formula & space group & method & theoretical band-gap energy (incl. SOC) [eV] \\
\hline
rhombohedral Zr$_{3}$HfSc$_{4}$N$_{8}$ & R$\bar{3}$m & r2SCAN meta-GGA & 0.00 \\